compound & symmetry & system & method & remark & result \\
\hline
K2YF5 & Cmcm & - & r²SCAN & - & formation energy per atom -3.69 eV per atom \\
Ac5RuS4 & P6_3/mmc & - & r²SCAN & - & formation energy per atom -1.76 eV per atom \\
(211) LiFe2Ir4Ga surface & I4_1/amd & - & r²SCAN & - & surface energy γ 2.54 J m⁻² \\
anti-Ruddlesden-Popper Ca4P2O & - & - & r²SCAN & - & formation energy per atom -1.91 eV per atom \\
Mo2GaAlGe2 & C2 & - & r²SCAN & - & net magnetic moment μ 0.00 μB/atom \\
Ni8Pd & I4/mmm & - & r²SCAN & - & B0 214 GPa \\
Al2Rh4O9 & P-3c1 & (01-11) surface & r²SCAN & may be polar & surface energy γ 2.01 J m⁻² \\
Pr3Cu3Sb4 & I-43d & - & r²SCAN & - & average volume per atom 23.6 A^3/atom \\